Calculated properties

Mg₃ZnO₄ (space group Cmmm), -1% biaxial strain in the (001) plane / rigid-ion Morse (force field) / lowest zone-centre optic mode frequency (negative when imaginary): 173.4 cm^-1
3C-SiC (space group F-43m), +2% biaxial strain in the (001) plane / PBEsol / lowest zone-centre optic mode frequency (negative when imaginary): 762.3 cm^-1